Calculations on Co at the Σ7 (321)[-111] symmetric tilt grain boundary in fcc Ir (1.21 solute atoms per nm²) with RPBE (remark: the same calculation in r2SCAN missed its lab check) yield a ΔE_seg of the lowest-energy segregation site vs. the most stable bulk Ir site (negative = favourable) of -0.05 eV.